Calculations on an ordered monolayer of the alcohol C4H10O (R-OH → RO* + ½ H2, R = butyl) on clean Al(111) single-crystal surface (4.15 molecules/nm², 2 per cell) with optB88-vdW on rev-vdW-DF2 geometries (remark: not checked against measurements; a thicker slab binds a little more weakly) yield a reaction energy per molecule (from the uncoated surface and the gas, negative if favourable) of -1.56 eV.
With optB88-vdW on rev-vdW-DF2 geometries, we obtain for an ordered monolayer of C6H6O (R-OH → RO* + H*, R = phenyl, H* on a surface anion) on adsorbate-free rutile-type GeO2(110) (3.74 molecules/nm², 2 per cell) (remark: not checked against measurements; sensitive to the slab's thickness) a reaction energy per molecule (from the uncoated surface and the gas, negative if favourable) of -1.68 eV.
Calculations on an ordered monolayer of the alcohol C18H38O (R-OH → RO* + H*, R = octadecyl, H* on a surface anion) on adsorbate-free rutile-type TiO2(110) (3.49 molecules/nm², 2 per cell) with r2SCAN+rVV10 on rev-vdW-DF2 geometries (remark: not checked against measurements; sensitive to the slab's thickness; protons moved, so the layer isn't quite the equation's product) yield a reaction energy per molecule (from the uncoated surface and the gas, negative if favourable) of -2.79 eV.
With optB88-vdW on rev-vdW-DF2 geometries, we obtain for an ordered monolayer of the carboxylic acid C9H18O2 (R-COOH → RCOO* + ½ H2, R = octyl) on bare RuAl(110) surface (5.32 molecules/nm², 2 per cell) (remark: not checked against measurements; r2SCAN+rVV10's magnetism here may be an artefact) a reaction energy per molecule (from the uncoated surface and the gas, negative if favourable) of -2.35 eV.
With BEEF-vdW on rev-vdW-DF2 geometries, we obtain for an ordered monolayer of the sulfonic acid C8H18O3S (R-SO3H → RSO3* + ½ H2, R = octyl) on bare TiN(100) surface (3.74 molecules/nm², 1 per cell) (remark: not checked against measurements) a reaction energy per molecule (from the uncoated surface and the gas, negative if favourable) of -2.66 eV and a work function of the uncoated surface of 3.15 eV.
With rev-vdW-DF2, we obtain for an ordered monolayer of the carboxylic acid C12H24O2 (R-COOH → RCOO* + ½ H2, R = undecyl) on bare Ag(111) (3.97 molecules per nm², 2 per cell) (remark: not checked against measurements) a reaction energy per molecule (from the uncoated surface and the gas, negative if favourable) of -1.06 eV, a reaction energy per area (from the uncoated surface and the gas, negative if favourable) of -4.2 eV/nm² and a work function of the uncoated surface of 4.78 eV.
Calculations on an ordered monolayer of the carboxylic acid C9H18O2 (R-COOH → RCOO* + H*, R = octyl, H* on a surface anion) on bare hexagonal La2O3(0001) (2.99 molecules per nm², 2 per cell) with r2SCAN+rVV10 on rev-vdW-DF2 geometries (remark: not checked against measurements; includes a rearrangement of the surface) yield a reaction energy per molecule (from the uncoated surface and the gas, negative if favourable) of -2.61 eV.
With rev-vdW-DF2, we obtain for an ordered monolayer of the alcohol C18H38O (R-OH → RO* + ½ H2, R = octadecyl) on clean Ta(110) single-crystal surface (3.72 molecules/nm², 2 per cell) (remark: not checked against measurements) a reaction energy per molecule (from the uncoated surface and the gas, negative if favourable) of -3.68 eV, a reaction energy per area (from the uncoated surface and the gas, negative if favourable) of -13.7 eV/nm² and a work function of the uncoated surface of 4.99 eV.